Cl2 F2 Pd1 Rb2 (Cmmm), substitutional sulfur on the chlorine site (S_Cl), 1 in 8 by HSE06 -> lattice constant a 8.409 Å, lattice constant b 10.82 Å, lattice constant c 3.993 Å, mean distance from the doped site to its nearest neighbour 2.207 Å, change in volume per atom 0.045 %
bcc V, titanium on a lattice site (Ti_V), 12.5% Ti by r²SCAN -> lattice constant a 3.015 Å, mean distance from the doped site to its 8 nearest neighbours 2.611 Å, change in volume per atom 3.192 %